α-Ga$_{2}$O$_{3}$ (R-3c) doped with Cl on 2.08% of the O sites (1.3×10²¹ cm⁻³), regularly spaced neutral dopants, constrained to the pristine r2SCAN cell, no SO coupling by HSE06 on r²SCAN geometries (remark: not checked against measurements) → Fermi energy E$_{F}$ above the conduction-band minimum (CBM) 1.323 eV
Be-substituted polar orthorhombic HfO$_{2}$ with Be on 3.12% of cation sites and 1.56% of the O sites vacant to compensate it, (111) film with ε$_{xx}$ = ε$_{yy}$ = 0% in the film plane, one Hf$_{31}$BeO$_{63}$ SQS supercell, all polar units switched together via the tetragonal phase by HSE06 on r²SCAN+rVV10 geometries (remark: not checked against measurements; the tetragonal structure is distorted) → ferroelectric switching barrier 54.9 meV per formula unit
adsorbate-free Cu (111) facet, C atom (bonded to 2 H and 2 C) of intact adsorbed (3-aminopropyl)triethoxysilane, adsorption density 0.67 nm⁻² by RPBE ΔSCF on r²SCAN+rVV10 geometries (remark: not checked against measurements) → core-level C 1s binding-energy shift (relative to C bonded to 2 H and 2 C in gaseous APTES, after adding the adsorbate-free surface's work function) -0.58 eV
gas-phase dissociative electron attachment e⁻ + Mg(EtCp)(NH2) → Mg(NH2) + EtCp⁻ by CCSD(T)//ωB97X-D3(BJ) (remark: not checked against measurements) → thermochemical threshold at 0 K 1.85 eV
rutile GeO2 (space group P42/mnm), vacancy of O next to interstitial H, charge +1, C2v symmetry, local vibrational mode: the 2nd highest of 3 by HSE06 at r²SCAN's lattice (remark: the H fills the vacancy) → harmonic wavenumber 994 cm-1
(0001)-oriented α-Al$_{2}$O$_{3}$ with a bare surface, band of the rock of CH3 bonded to Si (the lower in wavenumber of 2 such; one mode per cell) at the reacting site after the step SiMe2(NMe2)2 → SiMe2(NMe2)* + NMe2*, 1.4 nm² supercell by rev-vdW-DF2 (remark: such values missed their lab check in r2SCAN+rVV10; other bonds also changed, which the equation doesn't show; the product may have lower forms) → harmonic wavenumber 755 cm-1
HfO2 (space group Pca21), Mg on Hf's site next to Ta on Hf's site, charge 0, spin 1/2, about C1 symmetry, nucleus: O with 1 Mg at 2.10 Å and 2 Hf at 2.24 Å, with the most spin by DD-PBE0 on HSE06 geometries (remark: this charge is never the stable one; the electron may be partly the host's own) → isotropic hyperfine interaction with the oxygen-17 nucleus -44.7 MHz, ¹⁷O anisotropic HFCC A$_{aniso}$ (A∥ = A$_{iso}$ + 2A_aniso) -124 MHz, C$_{Q}$(¹⁷O) -14.1 MHz, net unpaired spin inside the atomic Voronoi polyhedron 0.831 electrons
pristine GaN(10$\bar{1}$0), ordered monolayer of the phosphonic acid C11H26NO3P (R-PO(OH)2 → RPO3H* + H*, R = 11-aminoundecyl, H* on a surface anion), surface density 3.04 molecules per nm², 1 in each cell by rev-vdW-DF2 (remark: not checked against measurements; protons moved, so the layer isn't quite the equation's product) → per-molecule reaction energy ΔE$_{r}$ (from the uncoated surface and gaseous reactant, ΔE$_{r}$ < 0 favorable) -6.02 eV, reaction energy per unit area relative to the uncoated surface and gas-phase molecules (negative = favorable) -18.3 eV/nm²
bixbyite In$_{2}$O$_{3}$, beryllium on the indium site, charge +1, spin 1, on the In site with 6 O at a mean 2.19 Å, about C1 symmetry, nucleus: In with 6 O at 2.11 to 2.20 Å, 2.17 Å from the atom with the most spin by r²SCAN on HSE06 geometries (remark: a lower, rearranged state exists) → NQCC of ¹¹⁵In -139 MHz, net unpaired spin inside the atomic Voronoi polyhedron -0.009 electrons
gaseous CuCp(SMe2), name: (cyclopentadienyl)(dimethyl sulfide)copper by binary-encounter-Bethe (BEB) theory on G0W0 levels//ωB97X-D3(BJ) (remark: not checked against measurements) → total ionization cross section at an incident electron energy of 8 eV 0.307 Å², total ionization cross section at an incident electron energy of 10 eV 1.13 Å², total ionization cross section at an incident electron energy of 12 eV 2.17 Å², total ionization cross section at an incident electron energy of 15 eV 4.66 Å², total ionization cross section at an incident electron energy of 20 eV 9.77 Å², total ionization cross section at an incident electron energy of 30 eV 17.6 Å²
the reaction SiH3CH3* → CH3* + SiH3* on Ni/Si-terminated NiSi(111) precovered with 1.7 CH2CHCH2 per nm², 1.16 nm² cell by RPBE//rev-vdW-DF2 (remark: the clean surface was searched harder than the layer; it binds differently on the clean surface) → transition-state energy relative to that on the clean surface, both referenced to the gas phase -0.14 eV
gaseous Pt(OH)(acac)⁻, anion of: (acetylacetonato)(hydroxo)platinum by ωB97M-V//ωB97X-D3(BJ) → spin multiplicity of the ground state 2
PtSSe (S-Pt-Se from the bottom) on HfS$_{2}$ bilayer with the top layer displaced halfway from the AbC AbC toward the AbC BcA stacking, sites labeled bottom to top, uppercase for anions and lowercase for cations, strained to the same lattice parameter by DFT (LDA) (remark: not checked against measurements) → stacking energy relative to AbC AbC 42.78 meV per unit cell, interlayer separation measured between the facing planes of atoms 2.897 angstrom, electrostatic potential difference (vacuum above minus vacuum below) 634.8 mV
Si(100)-(2×1), with one H on each dimer atom, etch step (*Si)2(*SiH)Si• + IF5(g) → (*Si)2(*SiH)SiF + IF4(g) (the dangling bond taking F from IF5), 1.18 nm² cell by HSE06-D3(BJ)//r²SCAN+rVV10 (remark: not checked against measurements) → energy change on adsorption of the intact reactant (negative if bound) -0.39 eV
pristine In$_{0.5}$Ga$_{0.5}$As(110), etch step CHF3(g) → CHF2 (on 1 As) + F (on 1 Ga) (CHF3 breaking its C-F bond), 1.46 nm² supercell by HSE06-D3(BJ)//r²SCAN+rVV10 (remark: not checked against measurements; the alloy is an ordered stand-in) → energy barrier from the adsorbed reactants to the transition state 1.42 eV, transition state energy E$_{TS}$ referenced to the free reactants 1.14 eV, ΔE‡_rev 1.73 eV, overall energy barrier (largest rise from any state to a later one) 1.42 eV
amorphous Ga-Zn-O with Ga:Zn = 1:1, Zn atom (bonded to 4 O; 2.96 Å from the defect) at interstitial H (charge -1; as a hydroxyl; nearest metals Zn at 2.5 Å, Zn at 2.6 Å, Zn at 3.0 Å, Ga at 3.0 Å and Zn at 3.2 Å) by DFT (r2SCAN) (remark: such values missed their lab check; a learned potential made the glass; metals trap two of the electrons) → ⁶⁷Zn quadrupolar coupling constant C_Q 11.5 MHz, quadrupolar asymmetry 0.78
amorphous In-Ga-Zn-O (In:Ga:Zn = 10:1:1), O atom (neighbours Ga at 1.80 Å (which has 4 O), In at 2.07 Å (6 O), In at 2.10 Å (6 O)), defect-free quenched configuration #6, spectral broadening 1 eV, measured ZnO peak used as the energy calibration standard by LAK with a full core hole on r²SCAN geometries (remark: not checked against measurements; a learned potential made the glass) → O K-edge absorption cross section at the 1st of 4 peaks 1.27 Mb, oxygen K-edge photoabsorption cross section at peak 2 of 4 0.85 Mb, absolute height of the 3rd of 4 oxygen K-edge absorption peaks 0.63 Mb, O K-edge XAS peak cross-section (peak 4 of 4) 0.33 Mb
TS of the protolysis Al(CH$_{3}$)(NH$_{2}$)$_{2}$(g) + NH$_{3}$(g) → Al(NH$_{2}$)$_{3}$(g) + CH$_{4}$(g), singlet PES by ωB97X-D3(BJ) → d(H–C) of the forming bond 1.44 angstrom, forming-bond H-C Mayer BO 0.43
BN (space group F-43m), interstitial Mn, with the pure elements as reservoirs by rev-vdW-DF2 with HSE06 band edges (remark: a lower state may be missing; not checked against measurements) → defect formation energy with E$_{F}$ halfway between the VBM and CBM 11.67 eV, preferred defect charge q with the electron chemical potential at mid-gap 1 e
α-AlF$_{3}$(01$\bar{1}$2) at the hexacoordinated surface site, reaction Al(tfac)2* + F* + Htfac(g) → Al(tfac)3* + HF(g) (tfac = trifluoroacetylacetonate) at a top Al atom (originally bonded to 6 F), surface unit cell of 1.92 nm² by RPBE//r²SCAN+rVV10 (remark: not checked against measurements; a state may be metastable) → ligand uptake energy (negative = exothermic) 1.63 eV
clean wurtzite ZnO(10$\bar{1}$0), Cl atom (in BCl2; bonded to B, and to Zn of the surface) of reacted BCl3 (split into BCl2 (on O and Zn) and Cl (on Zn)), adsorption density 0.75 nm⁻² by HSE06 ΔSCF on r²SCAN+rVV10 geometries (remark: not checked against measurements; other products may be lower) → chemical shift ΔE$_{b}$ of the chlorine 2p3/2 binding energy relative to chlorine bonded to boron in BCl$_{3}$ vapour -0.82 eV
amorphous In-Ga-Zn-O (In:Ga:Zn = 1:4:1), O atom (neighbours Ga at 1.91 Å (which has 5 O), Ga at 1.98 Å (4 O), Ga at 1.99 Å (6 O), Zn at 2.31 Å (5 O); 2.92 Å from the defect) at an O vacancy holding one H (charge 0; as H on metal; the missing O was bonded to 2 Ga; nearest metals Ga at 1.7 Å, Ga at 2.1 Å, Ga at 2.7 Å, Zn at 2.8 Å and Zn at 3.1 Å) by HSE06 on r²SCAN geometries (remark: a learned potential made the glass; it may ionize in a larger cell; this form is never the stable one in HSE06) → local s spin magnetization inside the PAW sphere 0.006 electrons, α minus β p-electron population in the atom's PAW sphere 0.050 electrons
amorphous GeSe2, one H2 molecule, at one cell's bottleneck, centred 2.29 Å from the nearest atom of the undisturbed glass, closest contact H to Se 2.49 Å by PBE0-D3(BJ) on r²SCAN+rVV10 geometries (remark: not checked against measurements; a learned potential made the glass) → bottleneck energy of the easiest permeation path through the glass, relative to the permeant in vacuum 0.32 eV, migration barrier from the lowest-energy site to the highest saddle point on the most favorable path through the glass 0.48 eV
initially clean Cu$_{2}$O(111) with 2.4 nm⁻² of O replaced, each by 2 Cl, removal of one surface atom as CuCl(g), surface unit cell of 1.24 nm² by rev-vdW-DF2//r²SCAN+rVV10 (remark: not checked against measurements; a rebuilt layer, which a real surface needn't reach; an upper bound; its electronic state is in doubt) → removal energy at the easiest site found, with any ligands taken from the surface 2.56 eV